Relaxed structures from a DFT study of Zn on Ga's site at the threading edge (a-type) dislocation in GaN (P63mc)

They can include metastable forms and reference structures, such as a clean host or a free molecule. Learned potentials proposed many of the starting structures, and made any amorphous part.

The defect in the dipole's cell (Ga339N340Zn, net moment 1 μB), relaxed in r2SCAN:
680
Lattice="27.1054 0 -0.0001 1.511 27.6512 -0.0001 0 0 10.3674" pbc="T T T"
Ga 4.123 4.734 0
Ga 7.867 4.753 0.001
Ga 17.972 9.806 0.002
Ga 21.073 9.77 0.002
Ga 24.166 9.847 0.002
Ga 14.91 9.946 0
Ga 27.196 10.043 0.001
Ga 11.895 10.132 0
Ga 19.517 12.54 0.004
Ga 22.58 12.559 0.004
Ga 16.496 12.696 0.001
Ga 25.591 12.76 0.001
Ga 13.5 12.897 0
Ga 10.527 13.127 -0.001
Ga 21.037 15.247 0.006
Ga 18.054 15.429 0.002
Ga 24.024 15.454 0.003
Ga 15.077 15.664 0.002
Ga 26.981 15.768 0.001
Ga 12.081 15.866 0.001
Ga 2.896 15.976 0.002
Ga 9.047 16.018 0.002
Ga 5.969 16.058 0.001
Ga 19.654 18.112 0.001
Ga 22.433 18.081 0.011
Ga 16.724 18.426 0.002
Ga 25.332 18.479 0.006
Ga 13.703 18.609 0.001
Ga 1.271 18.686 0.003
Ga 4.377 18.798 0.002
Ga 7.507 18.818 0.002
Ga 10.625 18.75 0.002
Ga 23.229 21.147 0.006
Zn 18.823 21.159 0.018
Ga 26.504 21.339 -0.001
Ga 12.337 21.45 -0.001
Ga 9.116 21.544 -0.001
Ga 5.891 21.559 -0.001
Ga 21.002 23.714 0.007
Ga 17.55 23.897 0.002
Ga 24.54 23.92 0.005
Ga 14.151 24.075 -0.001
Ga 27.947 24.104 0
Ga 22.72 26.504 0
Ga 15.94 26.665 0.001
Ga 26.139 26.668 0
Ga 2.442 26.843 -0.001
Ga 12.555 26.838 0
N 17.977 9.816 1.946
N 21.078 9.778 1.946
N 24.171 9.857 1.945
N 14.906 9.957 1.948
N 11.877 10.147 1.945
N 27.211 10.054 1.943
N 3.035 10.378 1.924
N 8.942 10.421 1.924
N 5.987 10.652 1.9
N 19.526 12.559 1.938
N 22.574 12.579 1.938
N 16.504 12.707 1.942
N 25.582 12.774 1.94
N 13.508 12.917 1.945
N 1.435 13.069 1.937
N 10.532 13.139 1.938
N 4.437 13.296 1.93
N 7.526 13.317 1.93
N 21.038 15.289 1.925
N 18.049 15.432 1.934
N 24.023 15.469 1.934
N 15.083 15.685 1.945
N 26.972 15.785 1.941
N 12.087 15.882 1.943
N 2.885 15.993 1.94
N 9.057 16.034 1.941
N 5.969 16.072 1.94
N 19.577 18.114 1.909
N 22.488 18.124 1.916
N 16.692 18.443 1.946
N 25.362 18.499 1.941
N 13.684 18.623 1.944
N 1.283 18.698 1.944
N 4.381 18.804 1.945
N 7.509 18.823 1.946
N 10.622 18.76 1.946
N 23.458 21.173 1.932
N 26.575 21.343 1.949
N 19.522 1.534 1.963
N 16.191 1.59 1.965
N 22.859 1.577 1.964
N 12.816 1.749 1.964
N 26.251 1.727 1.963
N 2.56 1.91 1.966
N 9.421 1.926 1.967
N 5.994 2.088 1.973
N 17.881 4.28 1.959
N 21.165 4.265 1.959
N 24.474 4.336 1.96
N 14.585 4.373 1.961
N 0.731 4.495 1.962
N 11.241 4.537 1.964
N 4.168 4.708 1.971
N 7.817 4.728 1.972
N 19.524 7.009 1.954
N 22.734 7.03 1.954
N 16.322 7.075 1.954
N 25.956 7.144 1.954
N 13.119 7.215 1.956
N 2.093 7.361 1.952
N 9.891 7.415 1.953
N 5.211 7.798 1.951
N 6.78 7.809 1.952
N 18.578 21.161 2.01
N 15.488 21.301 1.951
N 12.312 21.45 1.953
N 2.675 21.485 1.951
N 9.112 21.539 1.953
N 5.896 21.553 1.953
N 21.035 23.645 1.988
N 17.511 23.893 1.97
N 24.555 23.901 1.968
N 14.136 24.064 1.961
N 27.954 24.082 1.96
N 4.197 24.224 1.96
N 10.807 24.212 1.96
N 7.506 24.27 1.96
N 19.351 26.465 1.969
N 22.717 26.466 1.971
N 15.937 26.642 1.966
N 26.141 26.638 1.965
N 2.442 26.814 1.963
N 12.553 26.816 1.964
N 5.83 26.968 1.965
N 9.179 26.969 1.966
Ga 19.9 19.95 2.484
Ga 22.135 19.948 2.498
Ga 17.85 0.674 2.59
Ga 21.193 0.675 2.591
Ga 14.47 0.829 2.592
Ga 24.585 0.825 2.592
Ga 0.888 1.001 2.592
Ga 11.084 1.004 2.593
Ga 4.308 1.171 2.59
Ga 7.681 1.173 2.59
Ga 16.216 3.438 2.591
Ga 19.519 3.381 2.591
Ga 22.831 3.424 2.591
Ga 12.88 3.589 2.592
Ga 26.186 3.565 2.591
Ga 2.484 3.751 2.595
Ga 9.498 3.769 2.596
Ga 5.996 3.967 2.596
Ga 17.907 6.122 2.592
Ga 21.134 6.107 2.592
Ga 14.684 6.217 2.591
Ga 24.375 6.176 2.591
Ga 0.53 6.332 2.59
Ga 11.448 6.379 2.591
Ga 3.82 6.531 2.591
Ga 8.175 6.554 2.593
Ga 19.518 8.847 2.594
Ga 16.4 8.916 2.595
Ga 22.65 8.867 2.595
Ga 25.759 8.979 2.596
Ga 13.323 9.059 2.595
Ga 1.702 9.186 2.596
Ga 10.291 9.248 2.596
Ga 4.611 9.554 2.589
Ga 7.378 9.572 2.589
Ga 17.977 11.647 2.594
Ga 21.056 11.605 2.594
Ga 24.132 11.687 2.594
Ga 14.944 11.801 2.594
Ga 27.154 11.895 2.592
Ga 11.945 11.999 2.592
Ga 3.008 12.199 2.592
Ga 8.973 12.243 2.591
Ga 5.988 12.408 2.591
Ga 19.508 14.375 2.592
Ga 22.575 14.393 2.592
Ga 16.498 14.541 2.591
Ga 25.585 14.603 2.591
Ga 13.523 14.767 2.592
Ga 1.439 14.9 2.592
Ga 10.53 14.971 2.592
Ga 4.447 15.1 2.594
Ga 7.507 15.122 2.593
Ga 21.03 17.087 2.575
Ga 18.054 17.255 2.583
Ga 24.017 17.285 2.589
Ga 15.131 17.535 2.591
Ga 26.938 17.62 2.592
Ga 12.116 17.721 2.591
Ga 2.861 17.815 2.593
Ga 5.952 17.893 2.592
Ga 9.053 17.858 2.592
Ga 16.986 20.273 2.598
Ga 25.077 20.316 2.589
Ga 13.859 20.457 2.584
Ga 28.22 20.521 2.587
Ga 4.306 20.631 2.589
Ga 10.692 20.591 2.589
Ga 7.503 20.653 2.589
Ga 19.145 22.905 2.603
Ga 22.893 22.941 2.587
Ga 15.766 23.12 2.579
Ga 26.313 23.161 2.584
Ga 2.561 23.314 2.587
Ga 12.435 23.281 2.586
Ga 5.864 23.386 2.589
Ga 9.145 23.373 2.588
Ga 21.03 25.547 2.588
Ga 17.598 25.721 2.59
Ga 24.47 25.734 2.59
Ga 14.206 25.896 2.59
Ga 27.884 25.914 2.59
Ga 4.167 26.064 2.59
Ga 7.506 26.112 2.589
Ga 10.838 26.053 2.59
N 17.911 6.128 4.545
N 21.128 6.114 4.545
N 14.709 6.217 4.544
N 24.35 6.182 4.544
N 0.449 6.323 4.54
N 11.533 6.366 4.541
N 3.562 6.49 4.521
N 8.437 6.511 4.522
N 19.515 8.842 4.539
N 16.402 8.906 4.538
N 22.644 8.862 4.538
N 13.34 9.043 4.537
N 25.743 8.968 4.536
N 1.663 9.167 4.531
N 10.332 9.224 4.533
N 4.539 9.54 4.501
N 7.453 9.557 4.502
N 17.967 11.63 4.533
N 21.056 11.592 4.533
N 24.141 11.672 4.532
N 14.938 11.784 4.536
N 27.159 11.881 4.533
N 11.942 11.979 4.536
N 3.004 12.194 4.523
N 8.979 12.236 4.524
N 5.989 12.373 4.512
N 19.498 14.346 4.523
N 22.588 14.367 4.523
N 16.494 14.528 4.531
N 25.591 14.595 4.53
N 13.516 14.747 4.537
N 1.443 14.89 4.531
N 10.522 14.96 4.533
N 4.452 15.084 4.528
N 7.499 15.105 4.529
N 21.035 17.01 4.494
N 18.087 17.247 4.517
N 23.992 17.285 4.519
N 15.148 17.517 4.537
N 26.918 17.612 4.536
N 12.12 17.71 4.539
N 2.854 17.808 4.536
N 9.048 17.85 4.538
N 5.947 17.887 4.537
N 24.929 20.307 4.549
N 13.904 20.452 4.547
N 28.174 20.522 4.546
N 4.29 20.635 4.545
N 10.702 20.591 4.546
N 7.5 20.656 4.545
N 17.846 0.7 4.558
N 21.197 0.702 4.558
N 14.47 0.853 4.556
N 24.585 0.853 4.555
N 0.887 1.03 4.556
N 11.084 1.029 4.557
N 4.312 1.204 4.561
N 7.675 1.204 4.561
N 19.519 3.398 4.552
N 22.83 3.444 4.552
N 16.217 3.456 4.552
N 12.887 3.604 4.553
N 26.178 3.585 4.552
N 2.47 3.766 4.56
N 9.512 3.781 4.561
N 5.995 4.027 4.573
N 20.254 19.859 4.556
N 21.819 19.868 4.553
N 17.13 20.249 4.569
N 19.212 22.949 4.584
N 22.86 22.959 4.562
N 15.784 23.132 4.553
N 26.295 23.173 4.553
N 2.553 23.331 4.551
N 12.439 23.294 4.552
N 5.861 23.401 4.55
N 9.144 23.387 4.551
N 21.033 25.585 4.566
N 17.604 25.745 4.56
N 24.467 25.757 4.559
N 14.207 25.92 4.556
N 27.882 25.94 4.555
N 4.169 26.091 4.555
N 7.505 26.134 4.555
N 10.833 26.078 4.556
Ga 4.885 7.715 5.085
Ga 7.111 7.732 5.087
Ga 16.188 1.613 5.182
Ga 19.519 1.555 5.182
Ga 22.86 1.605 5.182
Ga 12.819 1.77 5.183
Ga 26.248 1.754 5.182
Ga 2.556 1.935 5.182
Ga 9.427 1.946 5.182
Ga 5.996 2.121 5.18
Ga 17.88 4.293 5.181
Ga 21.162 4.28 5.181
Ga 14.591 4.386 5.179
Ga 24.466 4.353 5.18
Ga 0.711 4.508 5.177
Ga 11.262 4.546 5.177
Ga 4.122 4.734 5.183
Ga 7.867 4.753 5.184
Ga 19.521 7.012 5.182
Ga 22.72 7.034 5.181
Ga 16.333 7.075 5.181
Ga 25.912 7.145 5.179
Ga 13.166 7.211 5.179
Ga 1.947 7.352 5.179
Ga 10.042 7.402 5.179
Ga 17.972 9.806 5.185
Ga 21.073 9.77 5.185
Ga 24.166 9.848 5.185
Ga 14.91 9.946 5.184
Ga 27.196 10.044 5.184
Ga 11.895 10.133 5.184
Ga 3.013 10.376 5.179
Ga 8.969 10.418 5.179
Ga 5.99 10.576 5.167
Ga 19.517 12.54 5.186
Ga 22.579 12.56 5.186
Ga 16.496 12.696 5.184
Ga 25.589 12.762 5.184
Ga 13.501 12.899 5.184
Ga 1.444 13.059 5.183
Ga 10.527 13.127 5.183
Ga 4.452 13.268 5.182
Ga 7.514 13.289 5.183
Ga 21.036 15.251 5.181
Ga 18.052 15.425 5.181
Ga 24.019 15.46 5.182
Ga 15.079 15.667 5.184
Ga 26.98 15.769 5.184
Ga 12.081 15.867 5.185
Ga 2.895 15.976 5.185
Ga 9.047 16.018 5.186
Ga 5.969 16.058 5.185
Ga 19.647 18.102 5.171
Ga 22.414 18.108 5.164
Ga 16.732 18.419 5.188
Ga 25.326 18.481 5.187
Ga 13.703 18.609 5.187
Ga 1.269 18.686 5.186
Ga 10.625 18.75 5.186
Ga 4.376 18.798 5.186
Ga 7.507 18.818 5.185
Ga 18.856 21.116 5.183
Ga 23.2 21.14 5.175
Ga 15.575 21.291 5.181
Ga 26.497 21.339 5.177
Ga 12.341 21.449 5.182
Ga 2.652 21.491 5.182
Ga 9.118 21.543 5.183
Ga 5.891 21.559 5.183
Ga 21.026 23.709 5.191
Ga 17.526 23.9 5.19
Ga 24.541 23.917 5.185
Ga 14.147 24.077 5.183
Ga 27.946 24.103 5.182
Ga 4.196 24.244 5.182
Ga 10.81 24.227 5.182
Ga 7.507 24.285 5.182
Ga 19.344 26.495 5.184
Ga 22.717 26.499 5.182
Ga 15.941 26.663 5.185
Ga 26.138 26.667 5.184
Ga 2.442 26.843 5.183
Ga 12.555 26.838 5.184
Ga 5.835 26.993 5.182
Ga 9.177 26.992 5.182
N 19.521 1.532 7.147
N 16.192 1.589 7.148
N 22.859 1.577 7.147
N 12.816 1.748 7.148
N 26.251 1.726 7.147
N 2.56 1.91 7.15
N 17.881 4.279 7.143
N 21.165 4.265 7.143
N 24.474 4.336 7.143
N 14.585 4.372 7.144
N 0.731 4.495 7.146
N 11.241 4.537 7.147
N 19.524 7.008 7.137
N 22.734 7.029 7.137
N 16.322 7.075 7.138
N 25.956 7.144 7.138
N 13.12 7.215 7.139
N 2.093 7.361 7.135
N 9.891 7.415 7.137
N 5.211 7.798 7.135
N 6.78 7.809 7.136
N 17.976 9.814 7.13
N 21.077 9.776 7.129
N 24.171 9.856 7.129
N 14.906 9.957 7.131
N 11.877 10.147 7.129
N 27.211 10.055 7.127
N 3.035 10.379 7.108
N 8.942 10.421 7.108
N 5.987 10.653 7.084
N 19.525 12.554 7.121
N 22.574 12.575 7.121
N 16.505 12.708 7.126
N 25.581 12.775 7.123
N 13.509 12.918 7.128
N 1.434 13.07 7.121
N 10.533 13.139 7.122
N 4.437 13.297 7.113
N 7.526 13.318 7.114
N 21.036 15.275 7.103
N 18.054 15.431 7.116
N 24.017 15.469 7.115
N 15.085 15.685 7.127
N 26.969 15.786 7.125
N 12.089 15.883 7.127
N 2.883 15.994 7.124
N 9.057 16.035 7.124
N 5.968 16.072 7.124
N 19.593 18.102 7.096
N 22.465 18.103 7.087
N 16.702 18.434 7.121
N 25.35 18.5 7.125
N 13.69 18.624 7.129
N 1.278 18.698 7.127
N 4.379 18.804 7.129
N 7.509 18.823 7.13
N 10.624 18.76 7.13
N 18.65 21.147 7.129
N 23.406 21.166 7.118
N 15.499 21.305 7.128
N 26.565 21.345 7.129
N 12.318 21.449 7.135
N 2.672 21.485 7.135
N 9.113 21.539 7.136
N 5.895 21.552 7.136
N 14.137 24.063 7.145
N 27.953 24.081 7.144
N 4.196 24.223 7.143
N 10.808 24.211 7.144
N 7.506 24.269 7.143
N 15.939 26.638 7.149
N 26.14 26.635 7.148
N 2.442 26.814 7.146
N 12.553 26.815 7.147
N 5.83 26.968 7.149
N 9.179 26.968 7.149
N 9.421 1.926 7.151
N 5.994 2.087 7.157
N 4.168 4.708 7.155
N 7.817 4.728 7.156
N 21.047 23.644 7.163
N 17.511 23.882 7.151
N 24.552 23.893 7.151
N 19.351 26.46 7.155
N 22.718 26.465 7.153
Ga 17.849 0.673 7.775
Ga 21.194 0.675 7.775
Ga 14.471 0.826 7.777
Ga 24.585 0.824 7.775
Ga 0.888 1.001 7.776
Ga 11.085 1.004 7.777
Ga 4.308 1.171 7.774
Ga 7.681 1.173 7.774
Ga 16.216 3.438 7.775
Ga 19.519 3.381 7.775
Ga 22.831 3.424 7.775
Ga 12.88 3.588 7.776
Ga 26.186 3.565 7.775
Ga 2.484 3.751 7.779
Ga 9.498 3.769 7.779
Ga 5.996 3.967 7.78
Ga 17.907 6.122 7.776
Ga 21.134 6.106 7.776
Ga 14.684 6.217 7.775
Ga 24.375 6.176 7.775
Ga 0.53 6.331 7.774
Ga 11.448 6.378 7.774
Ga 3.82 6.532 7.775
Ga 8.175 6.554 7.777
Ga 19.518 8.846 7.778
Ga 16.399 8.915 7.779
Ga 22.65 8.865 7.778
Ga 25.759 8.979 7.779
Ga 13.323 9.059 7.779
Ga 1.702 9.186 7.78
Ga 10.291 9.248 7.78
Ga 4.611 9.555 7.773
Ga 7.378 9.572 7.772
Ga 17.976 11.645 7.779
Ga 21.056 11.602 7.778
Ga 24.133 11.685 7.778
Ga 14.944 11.801 7.778
Ga 27.153 11.895 7.776
Ga 11.946 11.999 7.776
Ga 3.007 12.199 7.775
Ga 8.973 12.243 7.775
Ga 5.988 12.409 7.775
Ga 19.507 14.365 7.777
Ga 22.575 14.385 7.777
Ga 16.499 14.541 7.776
Ga 25.584 14.603 7.775
Ga 13.525 14.767 7.776
Ga 1.437 14.901 7.776
Ga 10.53 14.972 7.776
Ga 4.446 15.101 7.777
Ga 7.507 15.122 7.777
Ga 21.029 17.05 7.775
Ga 18.051 17.242 7.777
Ga 24.019 17.274 7.773
Ga 15.132 17.532 7.779
Ga 26.934 17.621 7.777
Ga 12.118 17.722 7.776
Ga 2.859 17.816 7.777
Ga 5.951 17.893 7.776
Ga 9.053 17.859 7.776
Ga 19.826 19.862 7.796
Ga 22.231 19.858 7.754
Ga 16.969 20.26 7.787
Ga 25.082 20.319 7.772
Ga 13.862 20.457 7.774
Ga 28.217 20.522 7.771
Ga 4.305 20.631 7.772
Ga 10.694 20.591 7.772
Ga 7.504 20.653 7.773
Ga 19.163 22.936 7.805
Ga 22.891 22.951 7.784
Ga 15.764 23.123 7.776
Ga 26.314 23.164 7.771
Ga 2.56 23.314 7.771
Ga 12.435 23.281 7.772
Ga 5.864 23.386 7.772
Ga 9.145 23.373 7.772
Ga 21.034 25.551 7.779
Ga 17.597 25.717 7.78
Ga 24.47 25.732 7.774
Ga 14.206 25.896 7.775
Ga 27.885 25.914 7.774
Ga 4.167 26.063 7.773
Ga 7.506 26.112 7.773
Ga 10.838 26.052 7.774
N 17.846 0.704 9.742
N 21.2 0.707 9.742
N 14.468 0.856 9.74
N 24.586 0.854 9.739
N 0.887 1.03 9.74
N 11.084 1.029 9.741
N 4.312 1.205 9.745
N 7.675 1.205 9.745
N 19.519 3.399 9.736
N 22.831 3.446 9.736
N 16.216 3.457 9.736
N 12.887 3.605 9.737
N 26.178 3.585 9.736
N 2.471 3.766 9.743
N 9.511 3.781 9.744
N 17.911 6.128 9.729
N 21.128 6.114 9.729
N 14.709 6.218 9.728
N 24.35 6.182 9.727
N 0.449 6.323 9.724
N 11.533 6.366 9.725
N 3.562 6.49 9.704
N 8.437 6.511 9.705
N 19.515 8.842 9.722
N 16.402 8.906 9.722
N 22.644 8.862 9.722
N 13.341 9.043 9.721
N 25.743 8.968 9.719
N 1.663 9.167 9.715
N 10.332 9.224 9.716
N 4.539 9.54 9.685
N 7.453 9.557 9.685
N 17.967 11.63 9.717
N 21.056 11.592 9.717
N 24.142 11.671 9.716
N 14.939 11.784 9.719
N 27.16 11.88 9.716
N 11.941 11.978 9.72
N 3.004 12.194 9.707
N 8.978 12.236 9.708
N 5.989 12.373 9.695
N 19.499 14.346 9.708
N 22.59 14.365 9.708
N 16.497 14.529 9.715
N 25.595 14.591 9.713
N 13.515 14.743 9.72
N 1.445 14.89 9.715
N 10.522 14.959 9.717
N 4.452 15.084 9.712
N 7.499 15.105 9.712
N 21.043 17.006 9.686
N 18.092 17.252 9.703
N 24.004 17.275 9.699
N 15.142 17.505 9.722
N 26.923 17.611 9.718
N 12.118 17.708 9.722
N 2.855 17.807 9.72
N 9.048 17.849 9.721
N 5.947 17.887 9.72
N 21.881 19.841 9.695
N 20.311 19.857 9.702
N 17.072 20.216 9.711
N 24.941 20.305 9.724
N 13.89 20.453 9.731
N 28.177 20.522 9.728
N 4.291 20.635 9.728
N 10.697 20.591 9.729
N 7.499 20.656 9.728
N 19.232 23.035 9.734
N 15.788 23.131 9.743
N 26.297 23.173 9.739
N 2.553 23.331 9.735
N 12.439 23.295 9.736
N 5.861 23.401 9.734
N 9.144 23.387 9.734
N 17.596 25.756 9.744
N 24.469 25.759 9.741
N 14.206 25.92 9.74
N 27.883 25.941 9.738
N 4.169 26.091 9.739
N 7.505 26.134 9.738
N 10.832 26.078 9.74
N 5.995 4.027 9.756
N 22.861 22.96 9.752
N 21.046 25.602 9.752
Ga 4.885 7.715 10.269
Ga 7.111 7.731 10.271
Ga 16.187 1.614 10.366
Ga 19.52 1.556 10.365
Ga 22.861 1.607 10.366
Ga 12.818 1.771 10.366
Ga 26.248 1.754 10.366
Ga 2.556 1.935 10.366
Ga 9.427 1.946 10.366
Ga 5.996 2.121 10.363
Ga 17.88 4.293 10.365
Ga 21.162 4.281 10.365
Ga 14.591 4.386 10.363
Ga 24.467 4.354 10.363
Ga 0.712 4.508 10.361
Ga 11.262 4.546 10.361
Ga 19.521 7.013 10.366
Ga 22.72 7.034 10.365
Ga 16.333 7.076 10.365
Ga 25.912 7.145 10.363
Ga 13.166 7.211 10.362
Ga 1.947 7.351 10.363
Ga 10.042 7.402 10.363
Ga 3.013 10.376 10.362
Ga 8.969 10.418 10.363
Ga 5.99 10.576 10.351
Ga 1.445 13.058 10.366
Ga 4.452 13.268 10.366
Ga 7.515 13.289 10.366
Ga 15.582 21.279 10.363
Ga 2.654 21.491 10.366
Ga 4.197 24.245 10.366
Ga 10.81 24.228 10.366
Ga 7.507 24.286 10.366
Ga 19.344 26.496 10.364
Ga 5.835 26.994 10.365
Ga 9.176 26.992 10.366
